Calculated properties

1. In in place of one Pd atom in the top plane of the Pd(111) surface: BEEF-vdW on rescaled rev-vdW-DF2 geometries (remark: the same calculation in rev-vdW-DF2 missed its lab check on pure metals) substitution energy of In for Pd (In referenced to gas-phase InH$_3$ minus 3/2 H$_2$, Pd to solid Pd) -4.23 eV, impurity segregation energy, E(this site) − E(same site type 4.5 Å deep) -0.23 eV
2. aqueous cleavage of the Ge-Ge bond of Ge(OGeH3)3-GeH3 (a cluster model of germanium under its native oxide) by water, 3 further explicit waters, in pure water, associative path: LC-ωPBE-D3(BJ)/SMD//B3LYP-D4 (remark: this method missed its lab check) Gibbs free energy of the reactant complex relative to the separated reactants at 25 °C 13.5 kJ mol⁻¹, Gibbs free energy of the first intermediate (adduct) relative to the separated reactants at 25 °C 95.4 kJ mol⁻¹, Gibbs free energy of TS2 (Ge–Ge bond cleavage) relative to the separated reactants at 25 °C 167.8 kJ mol⁻¹, relative Gibbs energy ΔG of INT2 (bond cleaved, incoming group bound to the central atom, 25 °C, separated reactants as zero) 149.7 kJ mol⁻¹, relative free energy of TS3 (2 H transfers, 25 °C, isolated reactants = 0) 151.1 kJ mol⁻¹, ΔG of the product complex vs. separated reactants (25 °C) 7.6 kJ mol⁻¹